First-principles data

Within DFT-LDA, Mg6In2N (P4/mmm) is found to have a density of states within about 0.4 eV of the Fermi level of 0.339 states/eV per atom.
Within hybrid DFT (HSE06), the (010) surface of K2HgTe2 (C2/m) (10.6 Å film) (remark: doubtful: it includes the strain energy of another functional's geometry) is found to have a surface energy of 0.11 J/m2.
The (110) surface of Ta3Mo2Rh (P4/mmm) (9.1 Å film) was studied in DFT (r2SCAN), where its computed band gap equals 0.00 eV.
Within DFT (PBEsol), neutral interstitial Fe in BaOsFeO6 (P312) (27-atom supercell) is found to have a density of states within about 0.4 eV of the Fermi level of 0.527 states/eV per atom, a spin polarisation near the Fermi level of -47.55 %, a net spin moment of the cell of 3.998 μB and a largest spin moment on one atom of 1.194 μB.
A neutral vacancy on the Mo sublattice (site 1 of 2) in NbMo5Pt2 (P-4m2) (relative to the pure elements, supercell of 32 atoms) was studied in hybrid DFT (HSE06) (remark: doubtful: it includes the strain energy of another functional's geometry), where its defect formation energy equals 1.87 eV.
Within DFT (PBEsol), the (001) surface of LuVO3 perovskite (10.3 Å thick) is found to have a work function of 3.23 eV.
Within DFT (r2SCAN), the (100) surface of CaPtPdGa2 (P4/nmm) (8.2 Å thick) is found to have a mean distance to the nearest neighbour of 2.604 Å, a distance between the film's outermost nuclei of 6.531 Å and a shortest distance between two atoms of 2.470 Å.
Ba4RhAs (P-1) was studied in DFT (PBEsol), where its density of states within about 0.4 eV of the Fermi level equals 0.716 states/eV per atom.
Y8Hf8Zn15Cd (I4mm) was studied in SOGGA, where its density of states within about 0.4 eV of the Fermi level equals 0.718 states/eV per atom.
Within EAM (force field), FeCoPt2 (Pmmm) is found to have a bulk modulus of 224 GPa.
Within HISS, the (010) surface of Ba3CaMg (Cmcm) (12.1 Å film) is found to have a density of states within about 0.2 eV of the Fermi level of 1.186 states/eV per atom.
A Ge-on-Sn substitution in Sr2PbO4-type Cd2SnO4 (1/4 substitution) was studied in r2SCAN+rVV10, where its computed widest gap near the Fermi level equals 1.168 eV and its computed gap between filled and empty levels equals 1.168 eV.